Simulation summary

C₇Si (#115) by TM => volume per atom 6.7 A^3/atom